Calculated properties

Formula  System  Functional  Remark  Result
oxygen vacancy near the GeO2/Ge(001) interface  depth 4.9 Å from interface 2 into amorphous GeO2, site bonded to 2 Ge, EF at VBM(Ge), relative to gas-phase O2 molecules  DFT (r2SCAN)  one site in one model; not converged with the cell's size; not checked against measurements  formation energy for a defect charge of +2 3.92 eV; formation energy for a defect charge of +1 3.64 eV
F interstitial in amorphous In-Ga-Zn-O (In:Ga:Zn = 3:1:1)  average over sites, Fermi energy at the conduction band bottom, with respect to ½F2  DFT (r2SCAN)  a learned potential made the glass; not checked against measurements  energy of formation for charge state -1 -2.89 eV